Calculations on AlAg2 (space group C2/c) with r2SCAN meta-GGA yield a density of states within about 0.2 eV of the Fermi level of 0.294 states/eV per atom. Calculations on the (11-20) surface of SrLaPt2P2 (space group P-3m1) (4.1 Å film) with r2SCAN meta-GGA (remark: doubtful) yield a density of states within about 0.2 eV of the Fermi level of 0.400 states/eV per atom. Calculations on V2NAs (space group P6_3/mmc) with r2SCAN meta-GGA yield a density of states within about 0.2 eV of the Fermi level of 0.772 states/eV per atom. Calculations on the (001) surface plane of Pd4BaGe4 (space group I4/m) (d_slab = 7.2 Å) with SCAN+rVV10 yield a density of states within about 0.2 eV of the Fermi level of 0.496 states/eV per atom. With HSE06 hybrid DFT, we obtain for a thin (100)-oriented layer of Ga5Mn2 (about 9 Å thick, with aluminum in place of the outermost gallium) a density of states within about 0.2 eV of the Fermi level of 0.341 states/eV per atom, a spin polarisation near the Fermi level of -23.22 % and a largest spin moment on one atom of 3.842 μB. Calculations on the (100) surface plane of NiRhP (space group P4/nmm) (d_slab = 6.9 Å) with HISS yield a density of states within about 0.2 eV of the Fermi level of 0.278 states/eV per atom. With r2SCAN+D3(BJ)-ATM, we obtain for the (001) surface plane of VAl2O5 (space group Cmcm) (d_slab = 14.3 Å) a density of states within about 0.2 eV of the Fermi level of 0.091 states/eV per atom, a spin polarisation near the Fermi level of 100 % and a largest spin moment on one atom of 0.907 μB. With HSE12s, we obtain for PtTaS2Se2 (space group Cm) a density of states within about 0.2 eV of the Fermi level of 0.482 states/eV per atom. Calculations on the (100) surface plane of In2Ni2Ca (space group I4/mmm) (d_slab = 4.3 Å) with HISS yield a density of states within about 0.2 eV of the Fermi level of 0.542 states/eV per atom. Calculations on the (101) surface plane of Sn2Rh (space group I4/mcm) (d_slab = 4.2 Å) with DFT-LDA yield a density of states within about 0.2 eV of the Fermi level of 0.671 states/eV per atom. Calculations on the (001) surface plane of PdZrSb (space group Pnma) (d_slab = 15.8 Å) with DFT-LDA yield a density of states within about 0.2 eV of the Fermi level of 0.597 states/eV per atom. Calculations on a thin (100)-oriented layer of CuAgBaSb2 (roughly 7 angstroms thick, using the ordered phase's crystallographic axes, outermost copper atoms replaced by gold) with DFT (PBEsol) yield a density of states within about 0.2 eV of the Fermi level of 0.378 states/eV per atom.